Task: estimate the Meep, on r²SCAN+rVV10 with the gap of HSE06 result for ordered GeSb0.5As1.5 [Pbam, No. 55].
Answer: extinction ratio of the wire grid at 365 nm 60.5 dB and 365 nm transmittance as a wire-grid polarizer 58 %

Q: What does Meep, on r²SCAN with the gap of HSE06 give for TlPb2LaSnSe4S [R3m, No. 160]?
A: The extinction ratio of the wire grid at 365 nm is 48.7 dB and the 365 nm transmittance as a wire-grid polarizer is 60 %.

Task: estimate the Meep, on r²SCAN+D4 result for the W-Mo compound WMo6 [R-3m, No. 166].
Answer: extinction ratio of the wire grid at 365 nm 40.8 dB and 365 nm transmittance as a wire-grid polarizer 64 %

Task: estimate the Meep, on r²SCAN with the gap of HSE06 result for half-Heusler HfNiSn.
Answer: extinction ratio of the wire grid at 365 nm 51.9 dB and 365 nm transmittance as a wire-grid polarizer 56 %